First-principles data

Formula & Symmetry & Case & Theory & Remark & Result \\
\hline
LaAuPb & P6_3mc, #186 & - & SevenNet-l3i5 (machine-learned potential) & - & energy of formation -0.72 eV/atom \\
SnPt4S3Se7 & P3m1, #156 & - & HSE06+D3 & - & computed smallest direct gap 1.165 eV \\
Pb2FeTaO6 & Pmm2 & +2% uniaxial strain along [001] & HSE12s & not the ground state & computed band gap 2.93 eV \\
PbHfN2O8 & P-3, #147 & - & WC & doubtful: it includes the strain energy of another functional's geometry & energy of formation -1.01 eV/atom \\